First-principles data

| Compound | Symmetry | Theory | Near-Fermi-level density of states (DOS, window half-width ≈ 0.2 eV) [states/eV per atom] | Mean Fermi velocity ⟨v_F⟩ [10⁵ m/s] |
|---|---|---|---|---|
| SrPdAuAg | No. 119 | rev-vdW-DF2 | 0.269 | 8.316 |